Calculated properties

## AsCdMg₂P (space group Pmm2, orthorhombic), -1.2% uniaxial strain parallel to [010]
PBEsol results
total energy per atom referenced to zero strain: 0.930 meV/atom
uniaxial stress (tension positive): -1.144 GPa

## Pt₂Sr (space group Fd-3m, cubic)
PBEsol results
bulk modulus B: 137 GPa

## zinc-blende cadmium sulfide
RPBE+SOC results
theoretical electronic band gap: 1.19 eV
experimental value: band gap = 2.42 eV (sphalerite, 298 K)

## ReS₈Sn₂W (space group P3m1, trigonal)
PBE+D3(BJ) results
heat of formation: -0.37 eV/atom

## Li₂NbSe₇SrTa (space group Cmmm, orthorhombic)
PBE results
heat of formation: -0.95 eV/atom

## Lu₂O₂S (lutetium oxysulfide) (space group P-3m1, trigonal)
PBE results
remark: doubtful
hole effective mass m_h* harmonically averaged over directions: 0.930 m_0

## SSeTeZn₃ (space group Cm, monoclinic), uniaxial ε_[010] = -2.4%, ε_⊥ = 0
MACE-MPA-0 (machine-learned potential) results
total energy per atom referenced to zero strain: 4.143 meV/atom
uniaxial stress (tension positive): -2.321 GPa

## BaO₂SSn (space group P4/mmm, tetragonal)
PBE results
remark: doubtful
N(E) within ~0.2 eV of E_F: 0.094 states/eV per atom

## AlGa₄In₂Sb₇ (space group Imm2, orthorhombic)
r²SCAN results
remark: doubtful: it includes the strain energy of another functional's geometry
heat of formation: -0.22 eV/atom

## BiLi₂NbO₆ (space group R3, rhombohedral), +2.4% (0001) biaxial strain
HSE06@PBE results
theoretical electronic band gap: 2.64 eV

## GeSn3 (space group P-4m2)
PBE results
elastic constant C44: 28.11 GPa

## S₈Ti₃Zr (space group C222, orthorhombic), -0.5% (001) biaxial strain
r²SCAN results
cell volume per atom: 20.9 A^3/atom